DFT results

With r2SCAN+rVV10, we obtain for pyrite-type CdSe2 (temperature: 300) a lattice contribution to the thermal conductivity at 300 K, maximized over direction (Boltzmann equation, r2SCAN functional) of 1.70 W m-1 K-1, a κ_L (avg., isotopically pure, 300 K, r2SCAN-BTE) of 1.71 W m-1 K-1, a 4-phonon to total scattering rate ratio for heat-carrying modes (phonon BTE, r2SCAN, 300 K) of 11.6 %, a phonon mean free path at 50% cumulative lattice thermal conductivity at 300 K (BTE, r2SCAN) of 25.1 nm, a κ_L along a at 300 K (BTE, r2SCAN) of 1.70 W m-1 K-1 and a lattice thermal conductivity along the b axis at 300 K (BTE, r2SCAN) of 1.70 W m-1 K-1. With DFT (r2SCAN), we obtain for hexagonal beryllium polonide (P6_3mc) (temperature: 300) a lattice contribution to the thermal conductivity at 300 K, maximized over direction (Boltzmann equation, r2SCAN functional) of 36.72 W m-1 K-1, a κ_L (avg., isotopically pure, 300 K, r2SCAN-BTE) of 36.18 W m-1 K-1, a 4-phonon to total scattering rate ratio for heat-carrying modes (phonon BTE, r2SCAN, 300 K) of 10.2 %, a phonon mean free path at 50% cumulative lattice thermal conductivity at 300 K (BTE, r2SCAN) of 116.0 nm, a κ_L along a at 300 K (BTE, r2SCAN) of 36.72 W m-1 K-1 and a lattice thermal conductivity along the b axis at 300 K (BTE, r2SCAN) of 36.72 W m-1 K-1.